DFT results

Crystal	System	Functional	Remark	Result
subsurface O_i beneath Co/Si-terminated CoSi2(110)	O coverage of 1.2 atoms/nm², most favorable site 2.15 to 4.3 Å beneath the surface	BEEF-vdW on rescaled rev-vdW-DF2 geometries	the same calculation in rev-vdW-DF2 missed its lab check on pure metals	energy of absorption of oxygen with respect to gaseous H2O minus H2 (negative when exothermic) 1.34 eV; ΔE relative to on-surface O 2.54 eV
subsurface interstitial N under the Si/Ti-terminated C54-TiSi2(131) surface	axes a < b < c, 1.4 N atoms/nm², most stable site up to 2.15 Å deep	r2SCAN+rVV10 on rescaled rev-vdW-DF2 geometries	the same calculation in rev-vdW-DF2 missed its lab check on pure metals	E_abs = E(host + N) − E(host) − [E(NH3, gas) − 3/2 E(H2, gas)] 0.76 eV; ΔE relative to on-surface N 1.50 eV